At the r²SCAN shifted to the HSE06 gap level, ZnRh5S8 in F-43m shows a n_∞ of 4.07, a high-frequency dielectric constant ε_∞ of 16.6, a real part of the complex refractive index at 589 nm of 3.88, an energy at which direct absorption first reaches 1 per micrometre of 1.26 eV, a calculated absorption edge offset above E_g of 0.41 eV and an energy at which direct absorption first reaches 10 per micrometre of 1.39 eV.
At the r²SCAN+rVV10 level, WMo3Te2Se6 in P-6m2 shows a number of 5p electrons per tellurium atom in filled states of 4.0, a tellurium 5p band centre (filled states only, valence band top at zero) of -3.26 eV, a number of 4p electrons per selenium atom in filled states of 4.2 and a selenium 4p band centre (filled states only, valence band top at zero) of -3.86 eV.
At the r²SCAN level, Ho2BiO2 in I4/mmm shows a modulus of the oxygen nuclear quadrupole coupling e²Qq/h of 0.647 MHz and a highest zero-field quadrupole resonance frequency of the O nuclei of 0.194 MHz.
According to r²SCAN, NaTm(SO4)2 in P21/m has a density of states effective mass for electrons of 5.7 m0, an effective density of states in the conduction band at 300 K of 3.4e+20 per cm³, a CB1–CB2 separation of 0.00 eV, a m_h* of 4.9 m0, a hole density-of-states effective mass of 11 m0 and a N_v at 300 K of 9.2e+20 per cm³.
According to r²SCAN+rVV10 shifted to the HSE06 gap, Tl2Cu2SnBr6 in C2/m has a n_∞ of 2.24, a high-frequency dielectric constant ε_∞ of 5.01, a real part of the complex refractive index at 589 nm of 2.42, a double refraction at long wavelengths of 0.087, a birefringence Δn at 589 nm of 0.137 and an energy at which direct absorption first reaches 1 per micrometre of 2.57 eV.
According to r²SCAN shifted to the HSE06 gap, CaZnAs in C2/m has a n_∞ of 3.35, a high-frequency dielectric constant ε_∞ of 11.2, a real part of the complex refractive index at 589 nm of 4.35, a double refraction at long wavelengths of 0.199, a birefringence Δn at 589 nm of 0.721 and an energy at which direct absorption first reaches 1 per micrometre of 1.42 eV.
At the r²SCAN+rVV10 level, MnUTe3 in Cmcm shows a DOS(E_F) of 0.48 per eV per atom.
At the r²SCAN+rVV10 level, GeClF3 in P21 shows an E_hull of 26 meV per atom, an energy of cohesion of 3.80 eV/atom and a ρ of 3.06 g/cm3.
At the r²SCAN shifted to the HSE06 gap level, Ba2CuO2F in R-3m shows an energy at which direct absorption first reaches 1 per micrometre of 3.91 eV, a calculated absorption edge offset above E_g of 0.06 eV, an energy at which direct absorption first reaches 10 per micrometre of 4.14 eV, an absorption coefficient at 589 nm from direct transitions of 0.00 per μm and a η_max of an ideal 0.5 μm thick solar cell (direct transitions only) of 0.1 %.
At the r²SCAN+rVV10 shifted to the HSE06 gap level, C6H5Cl3Se in P-1 shows a real part of the refractive index at 589 nm with the electric field 4° off the b axis of 2.12, a refractive index n for 589 nm light polarised nearly normal to the b–c plane of 2.17 and a refractive index at 589 nm nearly normal to the ab plane of 2.23.
At the r²SCAN level, Au3InSn in Pmmn shows a width of the hyperbolic frequency range of 0.00 eV and an average interband dielectric loss factor ε″ over the 800–2500 nm band of 60.
At the r²SCAN+rVV10 level, C6H8O4 in P-1 shows an E_hull of 246 meV per atom, an energy of cohesion of 4.71 eV/atom and a ρ of 1.55 g/cm3.
According to r²SCAN+rVV10, C11H10BrN3O in P-1 has a density of states effective mass for electrons of 8.4 m0, an effective density of states in the conduction band at 300 K of 6.1e+20 per cm³, a CB1–CB2 separation of 0.05 eV, a m_h* of 23 m0, a hole density-of-states effective mass of 13 m0 and a N_v at 300 K of 1.2e+21 per cm³.
At the r²SCAN+U level, Ba2CrTaO6 in Fm-3m shows a number of 5p electrons per barium atom in filled states of 5.9, a barium 5p band centre (filled states only, valence band top at zero) of -10.75 eV, a number of 3d electrons per chromium atom in filled states of 4.1, a chromium 3d band centre (filled states only, valence band top at zero) of -2.29 eV, a number of 5d electrons per tantalum atom in filled states of 2.5 and a tantalum 5d band centre (filled states only, valence band top at zero) of -4.07 eV.
According to r²SCAN, Tb2O2Te in I4/mmm has a distance between the nearest terbium and oxygen atoms of 2.25 Å and a distance between the nearest terbium and tellurium atoms of 3.44 Å.
According to r²SCAN+U, CrZrSnO6 in P42nm has a C11 of 281 GPa, a C12 of 189 GPa, a C13 of 161 GPa, a C33 of 417 GPa, a C44 of 75.4 GPa and a C66 of 210 GPa.